Computed values

ruthenium tetracarbonyl (RuC4O4) (Ibam, orthorhombic) / r2SCAN+rVV10 / calculated band gap 2.45 eV